First-principles data

When Ni interstitial at the C core of the vacancy-type Frank partial in SiC (space group P6$_3$mc) (4H polytype, Burgers vector 1/4[0001], line along ⟨11-20⟩, fault plane (0001), lowest core structure found, one defect per 12.3 Å of line) is calculated with r²SCAN (remark: this method missed its lab check in Si; the clean core has a lower form, which was corrected for; the core shifts or is rebuilt, so it depends on the defects' spacing), the defect–dislocation binding energy for q = 0, positive for attraction is 3.91 eV and the defect–dislocation binding energy for q = +1, positive for attraction is 4.83 eV.

When substitutional Fe on the Ta site at the 1/2⟨111⟩ screw dislocation in Ta (space group Im$\bar{3}$m) (Burgers vector 1/2⟨111⟩, line along ⟨111⟩, one defect per 8.5 Å of line) is calculated with RPBE on PBEsol geometries (remark: the same calculation in r2SCAN missed its lab check; only the best place tried, as it's hardly bound or is repelled), the dislocation binding energy E$_b$ (E$_b$ > 0 means attraction) is 0.02 eV.

When V_Te at the Te core of the 30° Shockley partial dislocation in CdTe (space group F$\bar{4}$3m) (Burgers vector 1/6⟨112⟩, line along ⟨110⟩, glide plane (111), lowest core structure found, one defect per 18.5 Å of line) is calculated with HSE06 on r2SCAN geometries (remark: the same calculation in r2SCAN missed its lab check in Si; includes the potential of a charged line, which depends on the cell), the dislocation binding energy for a Fermi level 0.82 eV above the valence band maximum, positive if attractive is 1.71 eV and the dislocation binding energy for a Fermi level 1.46 eV above the valence band maximum, positive if attractive is 1.04 eV.

We ran RPBE on PBEsol geometries on C interstitial at the 60° 1/2⟨110⟩ dislocation in Pt (space group Fm$\bar{3}$m) (Burgers vector 1/2⟨110⟩, line along ⟨110⟩, glide plane (111), one defect per 8.3 Å of line) (remark: the same calculation in r2SCAN missed its lab check in other metals) and found that its dislocation binding energy E$_b$ (E$_b$ > 0 means attraction) is 0.95 eV.

When Y on Al's site at the threading mixed (a+c) dislocation in AlN (space group P63mc) (Burgers vector 1/3⟨11-23⟩, line along [0001], glide plane (1-100), lowest core structure found, one defect per 10.0 Å of line) is calculated with dielectric-dependent r2SCAN hybrid on r2SCAN geometries (remark: the same calculation in r2SCAN missed its lab check in Si; may not be converged with the cell's size), the defect–dislocation binding energy for q = 0, positive for attraction is 2.81 eV.

When Ag_Zr at the prismatic ⟨a⟩ edge dislocation in Zr (space group P6$_3$/mmc) (Burgers vector 1/3⟨11-20⟩, line along [0001], glide plane (1-100), one defect per 10.2 Å of line) is calculated with GGA-PBEsol (remark: the same calculation in r2SCAN missed its lab check in other metals), the dislocation binding energy E$_b$ (E$_b$ > 0 means attraction) is 0.46 eV.

We ran r²SCAN on C_i at the 90° Shockley partial in C (space group Fd$\bar{3}$m) (Burgers vector 1/6⟨112⟩, line along ⟨110⟩, glide plane (111), core structure: glide set, with the double-period reconstruction, one defect per 10.1 Å of line) (remark: this method missed its lab check in Si) and found that its defect–dislocation binding energy for q = 0, positive for attraction is 7.32 eV, its defect–dislocation binding energy for q = +1, positive for attraction is 7.56 eV and its defect–dislocation binding energy for q = -1, positive for attraction is 8.23 eV.

When Ca_Ga at an (a+c)-type threading mixed dislocation in GaN (space group P6$_3$mc) (Burgers vector 1/3⟨11-23⟩, line along [0001], glide plane (1-100), lowest core structure found, one defect per 10.4 Å of line) is calculated with r²SCAN (remark: this method missed its lab check in Si; may not be converged with the cell's size), the defect–dislocation binding energy for q = -1, positive for attraction is 2.50 eV, the defect–dislocation binding energy for q = +1, positive for attraction is 3.73 eV and the defect–dislocation binding energy for q = 0, positive for attraction is 3.27 eV.

When substitutional Sn on the In site at the P-core 90° Shockley partial in InP (space group F$\bar{4}$3m) (Burgers vector 1/6⟨112⟩, line along ⟨110⟩, glide plane (111), core structure: glide set, with the double-period reconstruction, one defect per 16.7 Å of line) is calculated with r²SCAN (remark: this method missed its lab check in Si; only the best place tried, as it's hardly bound or is repelled; includes the potential of a charged line, which depends on the cell), the defect–dislocation binding energy for q = +1, positive for attraction is -0.01 eV.

We ran r²SCAN on Cu on Ga's site at the Ga core of the Frank partial of vacancy type in GaAs (space group F-43m) (Burgers vector 1/3⟨111⟩, line along ⟨110⟩, fault plane (111), lowest core structure found, one defect per 16.0 Å of line) (remark: this method missed its lab check in Si) and found that its dislocation binding energy with the Fermi level at the middle of the band gap, positive if attractive, defect charge -2 in the bulk and 0 at the dislocation core is 0.90 eV, its defect–dislocation binding energy for q = 0, positive for attraction is 1.34 eV, its defect–dislocation binding energy for q = -1, positive for attraction is 0.83 eV and its defect–dislocation binding energy for q = -2, positive for attraction is 0.64 eV.

We ran dielectric-dependent r2SCAN hybrid on r2SCAN geometries on As_Se at the Se core of the 30° Shockley partial dislocation in ZnSe (space group F$\bar{4}$3m) (Burgers vector 1/6⟨112⟩, line along ⟨110⟩, glide plane (111), lowest core structure found, one defect per 16.0 Å of line) (remark: the same calculation in r2SCAN missed its lab check in Si; includes the potential of a charged line, which depends on the cell) and found that its dislocation binding energy with the Fermi level at the middle of the band gap, positive if attractive, defect charge -1 in the bulk and +1 at the dislocation core is 0.97 eV.

We ran r²SCAN on Fe_Al at the Al core of the 30° Shockley partial dislocation in AlAs (space group F$\bar{4}$3m) (Burgers vector 1/6⟨112⟩, line along ⟨110⟩, glide plane (111), core structure: glide set, with its core atoms paired along the line, one defect per 16.1 Å of line) (remark: this method missed its lab check in Si; includes the potential of a charged line, which depends on the cell) and found that its dislocation binding energy with the Fermi level at the middle of the band gap, positive if attractive, defect charge -1 in the bulk and +1 at the dislocation core is 0.65 eV and its defect–dislocation binding energy for q = -1, positive for attraction is 0.10 eV.

We ran r²SCAN on interstitial Ti at the perfect 60° dislocation in Si (space group Fd-3m) (Burgers vector 1/2⟨110⟩, line along ⟨110⟩, glide plane (111), core structure: glide set, with a 5/7 ring and its core atoms paired along the line, one defect per 15.4 Å of line) (remark: this method missed its lab check; the clean dislocation would itself be charged) and found that its defect–dislocation binding energy for q = +1, positive for attraction is 0.36 eV.

When Cd_Ga at the Ga core of the 30° Shockley partial dislocation in GaSb (space group F$\bar{4}$3m) (Burgers vector 1/6⟨112⟩, line along ⟨110⟩, glide plane (111), core structure: glide set, with its core atoms paired along the line, one defect per 17.3 Å of line) is calculated with HSE06 on r2SCAN geometries (remark: the same calculation in r2SCAN missed its lab check in Si; includes the potential of a charged line, which depends on the cell; an electronic state is unsure), the defect–dislocation binding energy for q = -1, positive for attraction is 0.18 eV.

When Re on W's site at the 1/2⟨111⟩ edge dislocation in W (space group Im-3m) (Burgers vector 1/2⟨111⟩, line along ⟨112⟩, glide plane (110), one defect per 7.7 Å of line) is calculated with r2SCAN on PBEsol geometries (remark: this method missed its lab check), the dislocation binding energy E$_b$ (E$_b$ > 0 means attraction) is 0.53 eV.

We ran HSE06 on r2SCAN geometries on zinc impurity on a germanium site at a pure-edge Lomer dislocation in Ge (space group Fd$\bar{3}$m) (Burgers vector 1/2⟨110⟩, line along ⟨110⟩, glide plane (001), core structure: 5/7 ring, one defect per 16.1 Å of line) (remark: the same calculation in r2SCAN missed its lab check in Si; an electronic state is unsure; the crystal between the cell's cores is strongly sheared) and found that its defect–dislocation binding energy for q = -2, positive for attraction is 1.11 eV.

When nitrogen on the oxygen site at the undissociated basal-plane screw dislocation in ZnO (space group P6$_3$mc) (Burgers vector 1/3⟨11-20⟩, line along ⟨11-20⟩, core structure: shuffle set, in the middle of a six-membered ring, one defect per 12.9 Å of line) is calculated with dielectric-dependent r2SCAN hybrid on r2SCAN geometries (remark: the same calculation in r2SCAN missed its lab check in Si), the defect–dislocation binding energy for q = 0, positive for attraction is 0.65 eV.